Calculated properties

Task: estimate the RPBE//rev-vdW-DF2 result for the reaction Mo((CH3)3CN)2Cl2* → Mo((CH3)3CN)2Cl* + Cl* on Mo(110) precovered with 6.8 Cl per nm² (1.75 nm² cell) (remark: a ligand has nearly left the adsorbed molecule; an earlier saddle may be higher; the reactant is unbound in this method, so this means little).
Answer: activation barrier from the adsorbed reactant 0.21 eV

Q: What does RPBE//rev-vdW-DF2 give for the reaction Ir(hfac)(CO)2* → Ir(hfac)(CO)* + CO* on Ir(211) precovered with 5.5 CH3 per nm² (1.82 nm² cell, hfac: hexafluoroacetylacetonate) (remark: the saddle has no imaginary mode on a rigid slab; the reactant is unbound in this method, so this means little; the top lies below the separated reactants or products)?
A: The activation barrier from the adsorbed reactant is -0.01 eV.

Q: What does RPBE//rev-vdW-DF2 give for HI(ads) → H(ads) + I(ads) on Ru(0001) at 11.8 nm⁻² F precoverage (1.02 nm² cell) (remark: the reactant is unbound in this method, so this means little)?
A: The activation barrier from the adsorbed reactant is 0.60 eV.

Task: estimate the optB88-vdW//rev-vdW-DF2 result for the reaction BF* → B* + F* on Rh(100) (remark: the same calculation in rev-vdW-DF2 missed its lab check).
Answer: activation barrier from the adsorbed reactant 1.74 eV